Calculated properties

Y2CuNi3Ge4 (space group P-4m2) by rev-vdW-DF2 -> average DOS within approximately ±0.4 eV of the Fermi level 0.462 states/eV per atom
Al₃InB₄As₈ (space group Cm), phosphorus-for-arsenic substitution (site 7 of 8), 1 in every 24 substituted by r2SCAN -> average DOS within approximately ±0.4 eV of the Fermi level 0.063 states/eV per atom
PtMoHf₂ (space group P4/mmm), neutral oxygen interstitial, calculated in a cell of 32 atoms by vdW-DF2 -> average DOS within approximately ±0.4 eV of the Fermi level 0.674 states/eV per atom
AlIrRuMo₅ (space group Pmm2), neutral ruthenium-on-iridium antisite defect, calculated in a cell of 32 atoms by PBEsol -> average DOS within approximately ±0.4 eV of the Fermi level 0.647 states/eV per atom
BiSnPt₂ (space group P6̄m2), neutral bismuth-on-platinum antisite defect, calculated in a cell of 32 atoms by PBEsol -> average DOS within approximately ±0.4 eV of the Fermi level 0.431 states/eV per atom
GaIr₂Ti (space group P4/mmm) by HSE06 -> average DOS within approximately ±0.4 eV of the Fermi level 0.286 states/eV per atom
PdPtF₅ (space group C2/c), neutral platinum-on-palladium antisite defect, calculated in a cell of 28 atoms by r2SCAN -> average DOS within approximately ±0.4 eV of the Fermi level 0.325 states/eV per atom
half-Heusler RuHfSb, neutral antimony-on-ruthenium antisite defect, calculated in a cell of 24 atoms by SOGGA -> average DOS within approximately ±0.4 eV of the Fermi level 0.443 states/eV per atom